First-principles data

cubic AlNiNb₆(2 2 1) in Pm3̄ was studied in r2SCAN, where its specific surface energy equals 2.3 J/m².

tetragonal Fe₂CuAgSe₄ in I4̄ was studied in HSEsol, where its formation enthalpy equals -0.4 eV/atom.